Q: What does r²SCAN give for gadolinium copper germanide (Gd₃Cu₄Ge₄) [Immm, #71]?
A: The magnetic moment per atom is 0.00 μ_B/atom.